{"formula": "ordered In₀.₇₅Ga₀.₂₅Te", "sg": "I422, no. 97", "case": "+4.5% isotropic strain within the (001) plane", "xc": "GGA-PBEsol", "calculated band gap [eV]": 0.24}
{"formula": "LiKH₂Te₂", "sg": "Pm, no. 6", "case": "[001] axis strained uniaxially by +0.8%", "xc": "HSE06@PBE", "calculated band gap [eV]": 3.12}
{"formula": "ordered GaSe₀.₅S₀.₅", "sg": "P6₃mc, no. 186", "case": "+1.5% isotropic strain within the (0001) plane", "xc": "revPBE+D3", "calculated band gap [eV]": 0.72}
{"formula": "CdHgSeTe", "sg": "R3m, no. 160", "xc": "HSE03", "calculated band gap [eV]": 0.00}
{"formula": "MgAg2GeTe4", "sg": "I-4", "case": "-2.4% biaxial strain in the (001) plane", "xc": "HSE06@PBE", "remark": "doubtful: the step to a band edge, which was taken from another method's bands, may not hold here", "calculated band gap [eV]": 0.95}
{"formula": "GaIn₄As₂Sb₃", "sg": "Cm, no. 8", "xc": "DFT-LDA", "calculated band gap [eV]": 0.00}
{"formula": "ordered Sn₀.₅Ge₀.₅Te", "sg": "R3̄m, no. 166", "case": "+3.6% isotropic strain within the (0001) plane", "xc": "PBE0", "calculated band gap [eV]": 0.00}
{"formula": "WRuO₅", "sg": "Amm2, no. 38", "case": "-0.75% isotropic strain within the (100) plane", "xc": "WC", "calculated band gap [eV]": 0.00}